DFT results

Task: estimate the MACE-MPA-0 (machine-learned potential) result for In2 Lu1 O6 Y1 in P-3m1.
Answer: isotropic shear modulus μ (Hill approximation) 60.58 GPa, Hill Young's modulus E_H 160.9 GPa, C11 235.1 GPa, C12 130.0 GPa, C13 113.5 GPa and C33 225.1 GPa